BMg2N3Zn (No. 194) by r2SCAN -> one-dimensional rms displacement of Mg atoms at 0 K 0.051 Å, one-dimensional rms displacement of Zn atoms at 0 K 0.042 Å, one-dimensional rms displacement of B atoms at 0 K 0.058 Å, one-dimensional rms displacement of N atoms at 0 K 0.056 Å
AlLi3O5Si (No. 33) by r2SCAN -> one-dimensional rms displacement of Li atoms at 0 K 0.080 Å, one-dimensional rms displacement of Al atoms at 0 K 0.043 Å, one-dimensional rms displacement of Si atoms at 0 K 0.041 Å, one-dimensional rms displacement of O atoms at 0 K 0.055 Å
L12 Fe3Ge by r2SCAN -> one-dimensional rms displacement of Fe atoms at 0 K 0.041 Å, one-dimensional rms displacement of Ge atoms at 0 K 0.038 Å
barium gadolinium chloride (BaGdCl5) (No. 15) by r²SCAN+rVV10 -> one-dimensional rms displacement of Ba atoms at 0 K 0.043 Å, one-dimensional rms displacement of Gd atoms at 0 K 0.036 Å, one-dimensional rms displacement of Cl atoms at 0 K 0.058 Å
α-bismuth monobromide by r²SCAN+rVV10 -> one-dimensional rms displacement of Bi atoms at 0 K 0.039 Å, one-dimensional rms displacement of Br atoms at 0 K 0.054 Å
Ag2La2O2SSe (No. 99) by r2SCAN -> one-dimensional rms displacement of Ag atoms at 0 K 0.051 Å, one-dimensional rms displacement of La atoms at 0 K 0.034 Å, one-dimensional rms displacement of O atoms at 0 K 0.057 Å, one-dimensional rms displacement of Se atoms at 0 K 0.044 Å, one-dimensional rms displacement of S atoms at 0 K 0.056 Å
sodium calcium indium phosphide (Na3Ca3InP4) (No. 186) by r2SCAN -> one-dimensional rms displacement of Na atoms at 0 K 0.078 Å, one-dimensional rms displacement of Ca atoms at 0 K 0.058 Å, one-dimensional rms displacement of In atoms at 0 K 0.039 Å, one-dimensional rms displacement of P atoms at 0 K 0.057 Å
yttrium fluorosulfide (No. 166) by r2SCAN -> one-dimensional rms displacement of Y atoms at 0 K 0.039 Å, one-dimensional rms displacement of S atoms at 0 K 0.051 Å, one-dimensional rms displacement of F atoms at 0 K 0.064 Å
B5Ca3ClH2Na2O18S2 (No. 15) by r2SCAN -> one-dimensional rms displacement of Na atoms at 0 K 0.073 Å, one-dimensional rms displacement of Ca atoms at 0 K 0.050 Å, one-dimensional rms displacement of H atoms at 0 K 0.139 Å, one-dimensional rms displacement of B atoms at 0 K 0.052 Å, one-dimensional rms displacement of S atoms at 0 K 0.043 Å, one-dimensional rms displacement of Cl atoms at 0 K 0.061 Å
Ba2Pt intermetallic (No. 166) by r²SCAN+rVV10 -> one-dimensional rms displacement of Ba atoms at 0 K 0.045 Å, one-dimensional rms displacement of Pt atoms at 0 K 0.042 Å
yttrium palladium silicide (YPd2Si2) (No. 139) by r2SCAN -> one-dimensional rms displacement of Y atoms at 0 K 0.039 Å, one-dimensional rms displacement of Pd atoms at 0 K 0.037 Å, one-dimensional rms displacement of Si atoms at 0 K 0.048 Å
takedaite (calcium orthoborate) by r2SCAN -> one-dimensional rms displacement of Ca atoms at 0 K 0.048 Å, one-dimensional rms displacement of B atoms at 0 K 0.054 Å, one-dimensional rms displacement of O atoms at 0 K 0.060 Å
ikunolite (Bi4S3) by r²SCAN+rVV10 -> one-dimensional rms displacement of Bi atoms at 0 K 0.039 Å, one-dimensional rms displacement of S atoms at 0 K 0.059 Å
barium manganese oxide (Ba3Mn2O6) (No. 139) by r²SCAN+U -> one-dimensional rms displacement of Ba atoms at 0 K 0.035 Å, one-dimensional rms displacement of Mn atoms at 0 K 0.038 Å, one-dimensional rms displacement of O atoms at 0 K 0.062 Å
Ho2O2S (P-3m1) by r2SCAN -> one-dimensional rms displacement of Ho atoms at 0 K 0.029 Å, one-dimensional rms displacement of O atoms at 0 K 0.052 Å, one-dimensional rms displacement of S atoms at 0 K 0.047 Å
AgCuFeF6 (C2/c) by r²SCAN+U -> one-dimensional rms displacement of Ag atoms at 0 K 0.048 Å, one-dimensional rms displacement of Cu atoms at 0 K 0.048 Å, one-dimensional rms displacement of Fe atoms at 0 K 0.046 Å, one-dimensional rms displacement of F atoms at 0 K 0.069 Å
strontium cobalt niobium oxide (Sr2CoNbO6) (No. 225) by r²SCAN+U -> one-dimensional rms displacement of Sr atoms at 0 K 0.040 Å, one-dimensional rms displacement of Co atoms at 0 K 0.032 Å, one-dimensional rms displacement of Nb atoms at 0 K 0.030 Å, one-dimensional rms displacement of O atoms at 0 K 0.057 Å
niobium manganese silicide (NbMnSi) (No. 189) by r2SCAN -> one-dimensional rms displacement of Nb atoms at 0 K 0.033 Å, one-dimensional rms displacement of Mn atoms at 0 K 0.039 Å, one-dimensional rms displacement of Si atoms at 0 K 0.044 Å
strontium rhodium oxide (Sr4RhO6) (No. 167) by r2SCAN -> one-dimensional rms displacement of Sr atoms at 0 K 0.039 Å, one-dimensional rms displacement of Rh atoms at 0 K 0.030 Å, one-dimensional rms displacement of O atoms at 0 K 0.058 Å
TaRh2 intermetallic (No. 62) by r2SCAN -> one-dimensional rms displacement of Ta atoms at 0 K 0.029 Å, one-dimensional rms displacement of Rh atoms at 0 K 0.035 Å
strontium zinc nitride (Sr2ZnN2) (No. 139) by r2SCAN -> one-dimensional rms displacement of Sr atoms at 0 K 0.041 Å, one-dimensional rms displacement of Zn atoms at 0 K 0.044 Å, one-dimensional rms displacement of N atoms at 0 K 0.063 Å
scandium boride (ScB4) (No. 127) by r2SCAN -> one-dimensional rms displacement of Sc atoms at 0 K 0.049 Å, one-dimensional rms displacement of B atoms at 0 K 0.054 Å
silver copper fluoride (AgCu2F6) (No. 12) by r2SCAN -> one-dimensional rms displacement of Ag atoms at 0 K 0.042 Å, one-dimensional rms displacement of Cu atoms at 0 K 0.043 Å, one-dimensional rms displacement of F atoms at 0 K 0.068 Å
praseodymium indate perovskite by r2SCAN -> one-dimensional rms displacement of Pr atoms at 0 K 0.033 Å, one-dimensional rms displacement of In atoms at 0 K 0.032 Å, one-dimensional rms displacement of O atoms at 0 K 0.058 Å